Calculated properties

SrW4O12 in Im-3m, #229, neutral V(O), simulation box of 34 atoms
functional: OFR2
remark: doubtful
density of states within about 0.4 eV of the Fermi level: 0.228 states/eV per atom

Ti2NbCN2 in I4/mmm, #139, neutral V(Ti), vs. pure elements, 30 atoms/cell
functional: HSE06
remark: doubtful: it includes the strain energy of another functional's geometry
formation energy: 3.2 eV

YPd2Sn2 in P4/nmm, (100) surface, 8.8 Å film
functional: rev-vdW-DF2
remark: doubtful: it includes the strain energy of another functional's geometry
surface energy: 0.9 J/m2

WMo2Cr in P4mm, #99
functional: PET-OMat-S (machine-learned potential)
remark: without LO-TO splitting
highest zone-center phonon: 284 cm-1

ZrTiPd2 in P4/mmm, #123, (110) face, 13.0 Å thin film
functional: r²SCAN
density of states within about 0.2 eV of the Fermi level: 0.913 states/eV per atom

Ag3Ga2AlSe6 in I-4, #82
functional: r2SCAN+D3(BJ)
computed widest gap near the Fermi level: 1.134 eV
computed gap between filled and empty levels: 1.134 eV

Zr4CrZn3 in P4/mmm, #123
functional: HSE06
computed band gap: 0.0 eV

La2NiGaSi2 in Imm2, (100) surface, 6.2 Å film
functional: GGA-PBEsol
density of states within about 0.2 eV of the Fermi level: 0.868 states/eV per atom

PuIn in P4/mmm, #123, (110) face, 6.6 Å thin film
functional: LDA
magnetic moment: 2.8 μB/atom

Pb2PdCl6 in P21/c, #14, (001) face, 16.1 Å thin film
functional: HSE06
mean distance to the nearest neighbour: 2.497 Å
distance between the film's outermost nuclei: 14.71 Å
shortest distance between two atoms: 2.297 Å

4H(b)-tantalum diselenide, Sb(Se) (site 2 of 2), site fraction 1/32
functional: rVV10
remark: doubtful: the cells may differ in a second way, such as a distortion that only some of them made, so their differences needn't come from the stated change
substitution energy: 2.0 eV

In2SbSe in P4/mmm, #123, (110) face, 8.9 Å thin film
functional: r2SCAN+D4+SOC
remark: doubtful: it includes the strain energy of another functional's geometry
surface energy: 0.4 J/m2